DFT results

crystal; space group; functional; average nearest-neighbor distance around Zr (CN = 6) [Å]
Ba2HfO12Sr2Zr3; P-1, #2; DFT-r2SCAN; 2.102
ZrTiO4; C2/m; DFT-PBEsol; 2.079